## interstitial H2O (molecular or as 2 OH) in low-density amorphous InGaZnO4 (ρ = 5.24 g/cm³), at a site beside a void where it rests at charge 0 as two hydroxyls, with O bonded to In at 2.06 Å, In at 2.09 Å, and O bonded to Zn at 2.02 Å, In at 2.33 Å, In at 2.38 Å
HSE06 results
remark: a learned potential made the glass; not checked against measurements, and a related check on crystals missed; one site in one model
energy as two hydroxyls less that as the whole molecule: -0.44 eV